Computed values

With RPBE on r2SCAN geometries, we obtain for Ru at the W position (Ru_W) in tetragonal WSi₂ in I4/mmm, No. 139 (remark: not checked against measurements; may not be converged with the cell's size) a Ru impurity formation energy, referenced to bulk Ru and bulk W of 0.37 eV.